TaGe₉ [P2₁/c, #14] was studied in DFT (r2SCAN), where its volume equals 21.4 Å³/atom.
Within DFT (r2SCAN), SiAs4O12 [P21/c] is found to have a net moment of 0.00 μB/atom.